Computed values

crystal, symmetry, case, functional, remark, result
Ba2ZrTiO6, "Fm-3m, No. 225", "La substituting for Zr (La_Zr), 1 in 4", HISS, doubtful, net spin magnetization integrated over the cell 1 μB
scheelite-type CaMoO4, -, "vanadium substituting for Mo, 1 in 8", LDA, -, net spin magnetization integrated over the cell 1.004 μB; max. atomic spin moment m_s 0.152 μB
CdAl2SnO6, "R3, No. 146", "Na substituting for Cd (Na_Cd), 1 in 7", r2SCAN+D3(BJ)-ATM, doubtful, net spin magnetization integrated over the cell 0.499 μB; max. atomic spin moment m_s 0.023 μB
2H-ScCuO2, P63/mmc, "Fe substituting for Sc, 1 in 8", r2SCAN, -, net spin magnetization integrated over the cell 5 μB; max. atomic spin moment m_s 4.040 μB
RbTlI2, "R3m, No. 160", "Cd substituting for Tl (Cd_Tl), 1 in 7", optB86b-vdW, -, net spin magnetization integrated over the cell 0.999 μB; max. atomic spin moment m_s 0.305 μB
perovskite ScCrO3, -, "neutral missing O atom (V_O) (site 2 of 2), 40-atom cell", r2SCAN, not the ground state, net spin magnetization integrated over the cell 24 μB; max. atomic spin moment m_s 2.583 μB
SrCrF4, "I4/mcm, No. 140", "neutral missing F atom (V_F), 24-atom cell", AM05+U, -, net spin magnetization integrated over the cell 17 μB; max. atomic spin moment m_s 4.102 μB
orthorhombic perovskite YbCrO3, -, "neutral missing O atom (V_O) (4-fold site), 40-atom cell", r2SCAN, 4f levels left out; 4f moments left out, net spin magnetization integrated over the cell 24 μB; max. atomic spin moment m_s 2.869 μB
BaTlO6I, "P312, No. 149", "neutral interstitial Cu (Cu_i), 27-atom cell", r2SCAN+D3(BJ)-ATM, -, net spin magnetization integrated over the cell 1 μB; max. atomic spin moment m_s 0.639 μB
Sr2SnO4, "Cmce, No. 64", "Sc substituting for Sn (Sc_Sn), 25% Sc", r2SCAN+D3(BJ)-ATM, -, net spin magnetization integrated over the cell 1 μB; max. atomic spin moment m_s 0.240 μB
HfPtS3Se, -, "P substituting for Se (P_Se) in a sheet, 25% P", v2-sregTM, -, net spin magnetization integrated over the cell 1 μB; max. atomic spin moment m_s 0.297 μB
zinc-blende MgSe, F-43m, "Ag substituting for Mg, 1 in 27", MS-B86bl, -, net spin magnetization integrated over the cell 0.998 μB; max. atomic spin moment m_s 0.182 μB